Simulation summary

| Crystal | Space group | Case | Method | Remark | Surface energy γ [J m-2] |
|---|---|---|---|---|---|
| (11-20)-oriented ordered CdS0.5Se0.5 surface | No. 156 | slab thickness = 6.3 Å | r2SCAN meta-GGA | - | 0.39 |
| (10-11)-oriented Zn6Mg6Ca surface | No. 191 | slab thickness = 12.6 Å | optB88-vdW | doubtful: it includes the strain energy of another functional's geometry | 1.10 |
| Nb2Rh | I4/mcm | (100) surface, 9.3 Å film | r2SCAN meta-GGA | - | 2.50 |
| (110)-oriented CrMo2W surface | No. 216 | slab thickness = 4.3 Å | PBEsol+SOC | doubtful: it includes the strain energy of another functional's geometry | 3.17 |
| (001)-oriented GaBaLiP2 surface | No. 12 | slab thickness = 8.3 Å | HISS+SOC | doubtful: it includes the strain energy of another functional's geometry | 0.53 |
| (100)-oriented Ga2AuMgBa surface | No. 44 | slab thickness = 4.5 Å | r2SCAN meta-GGA | - | 0.75 |
| (100)-oriented Hf2Ge surface | No. 140 | slab thickness = 9.8 Å | SevenNet-l3i5 (machine-learned potential) | - | 2.07 |
| (010)-oriented ZnRhCa surface | No. 62 | slab thickness = 8.7 Å | DFT-LDA | doubtful: it includes the strain energy of another functional's geometry | 1.43 |